{"compound": "molybdenum (Mo)", "space_group": "Im-3m", "system": "ordered alloy with manganese at a site fraction x = 1/16 on the molybdenum sublattice, neutral Mo15Mn supercell, space group Pm-3m, uniaxial tension along [100], transverse stresses relaxed", "method": "r2SCAN", "length of the most stretched Mo–Mo bond at 12.5% tensile strain [angstrom]": 3.593, "length of the most stretched Mo–Mo bond at 13.4% tensile strain [angstrom]": 3.623, "length of the most stretched Mo–Mo bond at 15% tensile strain [angstrom]": 3.683, "length of the most stretched Mo–Mo bond at 17.5% tensile strain [angstrom]": 3.738}